harmonic transition-state theory on rev-vdW-DF2 run on the reaction CH3OH* → CH2OH* + H* on Ru(0001) precovered with 5.9 Cl per nm², 1.02 nm² cell (remark: this method missed its lab check on clean surfaces' barriers; any barrier to entering the layer is left out) finished: log10 of the reaction probability per collision from the gas (300 °C, if the layer doesn't block it) = -3.6
harmonic transition-state theory on rev-vdW-DF2 run on bond-breaking step CH3CH(CH3)OH* → CH3C(CH3)OH* + hydrogen adatom on molybdenum (110) with a preadsorbed CH2CHCHCH2 density of 1.8 nm⁻², supercell area of 1.12 nm² (remark: this method missed its lab check on clean surfaces' barriers; the layer has a lower arrangement that the search missed; any barrier to entering the layer is left out; may be too fast, as any rise to the separated fragments isn't counted) finished: log10 of the reaction probability per collision from the gas (300 °C, if the layer doesn't block it) = -4.5